Simulation summary

low-cristobalite SiO2(101) with surface Si–CH3 species at an areal density of 4.9 nm⁻², C atom (bonded to 3 H and Al; one of 2 alike) of intact adsorbed AlMe2Cl, coverage 0.61 per nm² | PBEsol ΔSCF on r2SCAN+rVV10 geometries (remark: its lab check passed, but had no case like this) | C 1s core ionization energy (relative to the vacuum level of the surface with no adsorbate, calibrated using one experimental peak): 288.07 eV